crystal; system; theory; remark; segregation energy from a substitutional site in bulk RhAl (negative if bound) [eV]
Cl substituting for Rh at the Σ3 (112)[1-10] symmetric tilt grain boundary in RhAl with the CsCl structure; substituting for Rh 0.8 Å from the boundary plane, one solute atom per 0.87 nm²; r2SCAN; not checked against measurements; -1.69